Crystal  Space group  Theory  CIE 1976 lightness  CIELAB red-green coordinate a*  Yellowness (b*)  Chroma (C*<sub>ab</sub>)
PtAu<sub>8</sub>  No. 139  r²SCAN  81  2  7  8
LaNiAl  P21/c  r²SCAN  77  -1  0.00  1
AuSb<sub>3</sub>  No. 166  r2SCAN+rVV10  95  0.00  0.00  0.00
La2Cu2Si3  Cmcm  r²SCAN  77  0.00  2  2
MgNi<sub>3</sub>Rh<sub>3</sub>P<sub>4</sub>  No. 187  r²SCAN  75  -1  1  1
Sr<sub>2</sub>CaSn<sub>8</sub>  No. 12  r²SCAN  81  0.00  -2  2
La<sub>3</sub>Rh<sub>3</sub>Ga<sub>2</sub>  No. 63  r²SCAN  77  1  -1  2
Sc4HfAs5  Immm  r²SCAN  70  -2  0.00  2
L12 NbRu<sub>3</sub>  -  r²SCAN  82  0.00  -9  9
CaYAu<sub>2</sub>In<sub>4</sub>  No. 38  r²SCAN  82  0.00  0.00  0.00
W3Mo5  Amm2  r²SCAN  80  1  0.00  1
ScNi<sub>4</sub>Cu<sub>8</sub>  No. 139  r²SCAN  82  -2  1  2
Sc4AgGa3  P4/mmm  r²SCAN  78  1  5  5
PdPtAgAl  No. 99  r²SCAN  82  4  7  8
Sr<sub>2</sub>Pd<sub>4</sub>Ge<sub>3</sub>Si  No. 115  r²SCAN  85  -1  15  15
LaRhZn<sub>11</sub>  No. 12  r²SCAN  83  -1  1  1
Hf<sub>2</sub>WPd  No. 123  r²SCAN  78  -2  0.00  2
Mg2Pd8Al  C2/m  r²SCAN  81  1  4  4
Rh<sub>8</sub>InSb<sub>2</sub>  No. 71  r²SCAN  84  1  1  1
CuAg2Au2Zn  Pmc21  r²SCAN  91  1  17  17
La<sub>2</sub>Pt<sub>2</sub>Cu  No. 71  r²SCAN  74  3  4  4
FeNiPt<sub>2</sub>  No. 123  r²SCAN  84  -1  -1  1
MoCr  No. 74  r²SCAN  83  1  3  3
Cu<sub>4</sub>Au<sub>4</sub>Sn  No. 87  r²SCAN  84  2  4  4